First-principles data

The (110) face of CaAuZn3 [Cmcm] (20.5-Å-thick slab) was studied in vdW-DF3-opt2 (remark: doubtful: it includes the strain energy of another functional's geometry), where its surface energy equals 0.9 J/m².
Within LDA, the (001) face of Ti5C4O [Immm] (7.6-Å-thick slab) (remark: doubtful: it includes the strain energy of another functional's geometry) is found to have a surface energy of 3.9 J/m².
The (100) face of Sr2Ag2In [C2/c] (15.4-Å-thick slab) was studied in r²SCAN, where its surface energy equals 0.6 J/m².
The (100) face of Np [P4/nmm] (4.6-Å-thick slab) was studied in PET-OMat-S (machine-learned potential), where its surface energy equals 1.5 J/m².
The (100) surface of Sn3TeSe3 [P21/m] (8.8 Å film) was studied in HSE06 (remark: doubtful: it includes the strain energy of another functional's geometry), where its surface energy equals 0.1 J/m².
Within r²SCAN, the (11-20) face of YLuO3 [R3c] (5.7-Å-thick slab) is found to have a surface energy of 1.3 J/m².
Within HSE06, the (110) surface of Fr2Se [Fm-3m] (14.9 Å film) is found to have a surface energy of 0.2 J/m².
The (11-20) face of C40 NbSi2 [P6_422] (4.0-Å-thick slab) was studied in r2SCAN+SOC (remark: doubtful: it includes the strain energy of another functional's geometry), where its surface energy equals 2.1 J/m².